Computed values

r2SCAN meta-GGA gives Co10GaB3 (space group Fm-3m) a D(EF) of 0.92 per eV per atom.
r2SCAN meta-GGA predicts that Ca3LaZn4 (space group P4/mmm) has a total magnetic moment per atom of 0.03 μB/atom.